PBEsol with Hubbard-I f levels gives Al2EuIr (space group Cmcm, No. 63) a theoretical electronic gap E_g in the Hubbard-I treatment, where it is closed or a 4f state defines it of 0.0 eV. PBEsol with Hubbard-I f levels predicts that ClEuO3Ti (space group C2/m, No. 12) has a theoretical electronic gap E_g in the Hubbard-I treatment, where it is closed or a 4f state defines it of 3.2 eV. PBEsol with Hubbard-I f levels gives EuLiS2 (space group R-3m, No. 166) a theoretical electronic gap E_g in the Hubbard-I treatment, where it is closed or a 4f state defines it of 1.5 eV. PBEsol with Hubbard-I f levels predicts that Pb2SmTl (space group P4/mmm, No. 123) has a theoretical electronic gap E_g in the Hubbard-I treatment, where it is closed or a 4f state defines it of 0.0 eV.